formula, symmetry, method, remark, energy of mixing from Sn2Pb3SeTe4 and Sn2Cd3SeTe4 in the I4/mmm structure [meV/atom]
Sn2Cd2PbSeTe4, Cmmm, TPSS, doubtful: it includes the strain energy of another functional's geometry, 10.94